## ordered Hf$_{0.5}$Zr$_{0.5}$O$_{2}$ [P$\bar{1}$], C$_{\mathrm{O}}$, ordered alloy, 2i site coordinated by 1 Hf, 2 Zr and 1 O, mean distance 2.20 Å
r²SCAN with HSE06 band edges results
remark: such peaks were too low in GaN
luminescence band maximum for radiative capture of a hole by the defect with charge +1: 1.30 eV

## free-standing (001)-cut membrane of rutile-structured TiO$_{2}$ (P42/mnm) comprising 10 cationic layers, under -2% biaxial strain, clean surfaces
one-shot HSE06 on r²SCAN+rVV10 orbitals and geometries results
remark: not checked against measurements; these methods wrongly put other TiO2 phases below rutile
energy relative to the bulk rutile (P42/mnm) phase without strain: 361.7 meV per cation
energy of the equally strained crystal that it was cut from relative to the bulk rutile (P42/mnm) phase without strain: 28.0 meV per cation

## low-density non-crystalline InGaZnO$_{4}$ (mass density 5.24 g/cm³), O atom (neighbours Ga at 1.84 Å (which has 4 O), In at 2.11 Å (5 O), In at 2.12 Å (4 O); 2.98 Å from the defect) at an O vacancy (charge +2; the missing O was bonded to 2 In and 2 Zn; nearest metals Zn at 2.3 Å, In at 2.5 Å, Zn at 3.1 Å, Ga at 3.3 Å and In at 3.3 Å), broadening = 1 eV, energy calibrated to expt. ZnO peak
r²SCAN with a full core hole results
remark: such values missed their lab check; a learned potential made the glass
photon energy at which the O K-edge absorption cross section first reaches 0.25 Mb: 531.81 eV
center of mass of the O K-edge XAS spectrum between 528 and 548 eV: 538.12 eV
O K-edge XAS peak position (1st of 2 peaks): 533.1 eV
energy of the 2nd of 2 peaks in the O K-edge XANES: 535.6 eV

## ZnEt2 adsorbed on β-Si3N4(0001) with 6.0 OH and 6.0 NH per nm², adsorbed without dissociation, 0.67/nm²
RPBE-D3//r²SCAN+rVV10 results
remark: not checked against measurements; the surface is metastable, as it has a lower form
E$_{ads}$ (negative for stable adsorption): -0.51 eV

## polar orthorhombic (Pca21) HfO2 with Gd on 12.5% of the cation sites and compensating vacancies on 3.12% of the O sites, (111) film at +2% biaxial strain, one quasi-random Hf28Gd4O62 cell, single domain, axis 1 the long one and 3 along the polarization as counted from fluorite
PBEsol results
remark: not checked against measurements; functionals disagree widely
piezoelectric constant e$_{33}$: -0.86 C m⁻²

## Au [Fm$\bar{3}$m], suspended 0.47 nm diameter [100]-oriented nanowire, 4-atom repeat unit, axial transport at 300 K
PBEsol + non-self-consistent spin-orbit coupling on rescaled r²SCAN geometries results
remark: not checked against measurements
ballistic conductance at E − E$_{F}$ = -0.2 eV: 2.26 G₀
ballistic conductance at E − E$_{F}$ = -0.1 eV: 2.94 G₀
ballistic conductance at E − E$_{F}$ = +0.1 eV: 3.00 G₀
ballistic conductance at E − E$_{F}$ = +0.2 eV: 3.02 G₀

## monoclinic HfO$_{2}$(001) slab supported on non-crystalline SiO$_{2}$, Hf atom (bonded to 5 O at 1.97 to 2.17 Å; 2.3 Å from the defect's centre; 1.2 Å into the monoclinic HfO2 from the interface) at an O vacancy (charge +2; 0.5 Å into the monoclinic HfO2 from the interface) in a stack
PBEsol ΔSCF on HSE06 geometries results
remark: atoms' shifts narrowly missed their lab check; one small model of the interface; atoms move off their sites; the frozen core made Hf's shifts 21% too large in test molecules
Hf 4f chemical shift relative to the same atom in the absence of the defect: 0.70 eV
initial-state part of the defect-induced Hf 4f BE shift (same atom, with vs. without the defect): 0.72 eV
screening part of the defect-induced Hf 4f core-level shift (same atom, with vs. without the defect): -0.02 eV

## Al-site Ag at the [001] symmetric tilt Σ5 (210) boundary in the L1₂ intermetallic Al$_{3}$Sc, 1 solute atom per 1.12 nm²
RPBE results
remark: not checked against measurements
Rice-Wang change in cleavage work per impurity atom (negative when embrittling), impurity at its minimum-energy site on either cleaved surface: 0.23 eV

## hydrogen-terminated silicon (100)-(2×1) with singly capped dimer atoms and 3.4 × 10¹⁴ cm⁻² of bromine in place of hydrogen, recoil ejection of Br from the surface, 1.18 nm² slab at 0 K, outermost Br with 1 bond to substrate Si, launched at 5.018 eV along the outward normal, single run
r²SCAN molecular dynamics results
maximum restoring force on the Br atom: 2.30 eV/Å
outward normal displacement of Br at peak force: 0.75 Å
off-normal flight angle at the point of Br escape: 21 °
lateral kinetic energy of the Br atom as it clears the surface: 0.09 eV
slab kinetic energy as the Br atom clears the surface: 0.42 eV
maximum slab-atom displacement d$_{max}$ as the Br clears the surface: 0.35 Å

## bare molybdenum(110), reaction [C4H10O3P]* + Ru(tmm)(CO)3 → [C4H10O3P]Ru(tmm)(CO)2* + CO (Ru(tmm)(CO)3 = tricarbonyl(trimethylenemethane)ruthenium) at a full inhibitor layer of butylphosphonic acid (bound by BuPO3H2 → PC4H10O3* + ½ H2; 5.9 per nm²), cell footprint 1.54 nm²
r²SCAN+rVV10 results
remark: not checked against measurements; from a constrained structure, not a true saddle
ΔE$_{TS}$ (vs. separated reactants): 7.31 eV
surface reaction barrier starting from the adsorbed state: 7.68 eV

## bare tungsten(110), methoxo(methyl)bis(methylcyclopentadienyl)hafnium adsorbed on a full inhibitor layer of butylphosphonic acid (bound by BuPO3H2 → PC4H10O3* + ½ H2; 5.4 per nm²), cell footprint 1.48 nm²
optB88-vdW//r²SCAN+rVV10 results
remark: not checked against measurements
adsorption energy for molecular (undissociated) adsorption, negative if favourable: -0.82 eV

## Ne–Cu pair (neutral atoms, isolated), b = 0 trajectory on the lowest electronic state found, as a function of relative translational energy
scalar-relativistic LDA results
remark: not checked against measurements
apsis of the collision at 1 eV: 1.717 Å
apsis of the collision at 3 eV: 1.499 Å
apsis of the collision at 10 eV: 1.269 Å
apsis of the collision at 30 eV: 1.063 Å
apsis of the collision at 100 eV: 0.829 Å
apsis of the collision at 300 eV: 0.607 Å

## free-standing ($\bar{1}$11) slab of monoclinic (P21/c) HfO$_{2}$ with 5 cation layers, with 3 adsorbed H$_{2}$O per face in a 44 Å² surface unit cell
r²SCAN+rVV10 results
remark: not checked against measurements
effective coordination number in cation layer 1 from the surface, averaged over both faces: 6.8
effective coordination number in cation layer 2 from the surface, averaged over both faces: 6.8
effective coordination number in cation layer 3 from the surface, averaged over both faces: 6.8

## Si_3≡Si• centre near the interface of SiO$_{2}$ on Si$_{0.75}$Ge$_{0.25}$(001) strained to Si, 0.8 Å into the Si0.75Ge0.25 from interface 2, total charge 0, reaction: Si• + HCl → Si-Cl + H
HSE06 results
remark: one path at one site in one model; the released atom ends up bonded, not free; not checked against measurements
initial-state energy relative to the isolated neutral dangling bond and gas-phase HCl: 1.27 eV
saddle-point energy relative to the neutral dangling bond and HCl at infinite separation: 1.67 eV
E$_{FS}$ relative to neutral DB + HCl(g): 0.49 eV
reaction energy from isolated reactants to isolated products: 1.26 eV

## amorphous HfO2 on amorphous InGa3Zn2O8, Hf atom (bonded to 8 O at 2.04 to 2.57 Å; 3.4 Å into the amorphous HfO2 from the interface) in a stack
r²SCAN ΔSCF on HSE06 geometries results
remark: atoms' shifts narrowly missed their lab check; one small model of the interface; the frozen core made Hf's shifts 21% too large in test molecules
ΔBE(Hf 4f) vs. the amorphous HfO$_{2}$ interior mean: 0.14 eV

## thermal ALD of Al3Ti on Al-terminated Al3Ti(110) from TiF4, then Al(CH3CH(CH2)CH3)3, doses: 10 Pa for 2 s then 100 Pa for 10 s, with 5 s purges
a mean-field microkinetic model on RPBE//rev-vdW-DF2 (worse than guessing on published processes) results
remark: this model missed its lab check; etching; that may be false, as this functional puts deposition too far uphill; etching may be this functional's error
net growth per cycle (GPC) of Al at 300 °C: -3.7 atoms/nm²
net growth per cycle (GPC) of Ti at 300 °C: -1.2 atoms/nm²

## hydroxylated m-ZrO$_{2}$($\bar{1}$11) slab carrying 4.5 bridging OH per nm², reaction Hf(OtBu)4 → Hf(OtBu)3* + OtBu* (Hf(OtBu)4 = tetrakis(tert-butoxo)hafnium), cell footprint 1.33 nm²
optB88-vdW//r²SCAN+rVV10 results
remark: r2SCAN+rVV10 missed its lab check on barriers; a lower path may exist; crowded by its periodic images; includes a rearrangement of the surface; the saddle may be that of another motion
surface reaction barrier starting from the adsorbed state: 1.05 eV

## the gas-phase dissociation As(NH2)2 → As(NH2) + NH2
B2GP-PLYP-D3(BJ)//ωB97X-D3(BJ) results
remark: not checked against measurements; a ground state's spin is unsure
bond dissociation energy (BDE) at 0 K: 2.79 eV

## gaseous Ru(NH2)3⁻, anion of: triamidoruthenium
ωB97M-V//ωB97X-D3(BJ) results
multiplicity of the most stable spin state: 1

## CoSi [P2$_{1}$3], freestanding 1.1-nm-thick (100)-oriented thin film, 20 atomic layers, Co/Si termination on both surfaces, each cut 0.87 Å above the next Co/Si layer, ordered H adlayer on the top surface at 5.2 atoms/nm², T = 300 K, transport along the higher-conductance in-plane <100> direction
r2SCAN results
remark: not checked against measurements; magnetic here, unlike the bulk, perhaps spuriously; functionals differ widely on its moments
G$_{ball}$/W (ΔE$_{F}$ = -0.2 eV): 3.80 G₀/nm
G$_{ball}$/W (ΔE$_{F}$ = -0.1 eV): 3.18 G₀/nm
G$_{ball}$/W (ΔE$_{F}$ = +0.1 eV): 3.23 G₀/nm
G$_{ball}$/W (ΔE$_{F}$ = +0.2 eV): 3.51 G₀/nm

## LiCaGe$_{2}$ [Pnma], crystal structure from r2SCAN, cell edges b, a, c in order of increasing length
PBEsol + Boltzmann transport with a constant mean free path results
remark: the same calculation in r2SCAN missed its lab check; so anisotropic that a polycrystal's value can lie far from the mean
apparent carrier density 1/(e·abs(⟨R$_{H}$⟩)) at 295 K: 0.879 ×10²² cm⁻³
μ$_{H}$/λ at 295 K (mean free path λ in nm): 2.49 cm²/Vs

## gaseous MoCl(CO)5⁻, singlet, anion of: pentacarbonylchloromolybdenum
ωB97X-D3(BJ) results
internuclear separation R(Mo–Cl): 2.563 Å
shortest centre–ligand Mo–C bond distance: 1.942 Å
longest Mo(center)–C(ligand) distance: 2.044 Å
smallest C–Mo–C bond angle: 90 °
θ$_{max}$(C–Mo–C): 180 °
smallest C–Mo–Cl valence angle: 90 °

## α-cristobalite SiO$_{2}$(101) with 4.9 Q3 silanols (single Si-OH) per nm², reaction Hf-O-H* + AlMe3 → Hf-O-AlMe2* + CH4 (next cycle's ligand exchange; following O-H* + HfCl4 → O-HfCl3* + HCl and then O-HfCl3* + H2O → O-HfCl2(OH)* + HCl and then O-HfCl2(OH)* + H2O → O-HfCl(OH)2* + HCl and then O-HfCl(OH)2* + H2O → O-Hf(OH)3* + HCl; the grafted Hf is bonded to one O and one OH of the surface), cell cross-section 1.63 nm² parallel to the surface
transition-state theory on r²SCAN+rVV10 results
remark: this method missed its lab check on barriers
log10(k/s⁻¹) from the adsorbed state at 100 °C: 4.8
log10(k/s⁻¹) from the adsorbed state at 200 °C: 6.5
log10(k/s⁻¹) from the adsorbed state at 300 °C: 7.6
log10(k/s⁻¹) from the adsorbed state at 400 °C: 8.4

## clean (111) surface of iridium, surface Ir atom (bonded to H and 9 Ir; level with the adsorbate-free surface's top heavy atom; one of 2 alike) beside reacted SiH(NMe2)3 (split into C6H18N3Si (on Ir) and H (on Ir)), coverage 0.98 × 10¹⁴ cm⁻²
r²SCAN+rVV10 results
remark: other products may be lower
Ir–H bond length: 1.88 Å
d$_{min}$(Ir–Ir): 2.65 Å
longest Ir–Ir bond length: 2.78 Å